Calculated properties

tetragonal Ba2CuTeO6 [#139], Se_Te defect, 1 of 4 replaced | DFT-PBEsol | substitution energy: 2.07 eV